Formula; System; Functional; Cd 5s share of the extra electron's orbital in the relaxed anion [%]; O 2p share of the extra electron's orbital in the relaxed anion [%]; Share of the extra electron's orbital in the relaxed anion that lies outside the free atoms' occupied shells [%]; Root-mean-square radius of the extra electron's orbital in the relaxed anion [Å]
gaseous Cd(OH)2; name: dihydroxocadmium; ωB97M-V//ωB97X-D3(BJ); 52; 19; 25; 2.3